First-principles data

1. Si on Ga's site with added H near the interface of Al2O3 on GaN(0001), 6.1 Å from the Al2O3/Ga-face GaN(0001) interface (interface 1), on the GaN side: HISS (remark: one site in one model; a metastable level in HSE06; the passivant doesn't stay bonded at the defect; the same calculation in HSE06 missed its lab check) transition level above valence band of GaN (+2/+1) 3.87 eV, transition level above valence band of GaN (+1/0) 1.85 eV
2. interstitial H near the interface of Al2SiO5 on GaN(0001), 2.4 Å into the GaN from interface 2, the N face, (000-1), of GaN against Al2SiO5, bonded to 1 Ga + 1 N at charge +1, bonded to 2 Ga at charge -1: r2SCAN (remark: one site in one model; one charge is only metastable; the same calculation in HSE06 missed its lab check) transition level above valence band of GaN (+1/0) 3.86 eV, transition level above valence band of GaN (+1/-1) 2.60 eV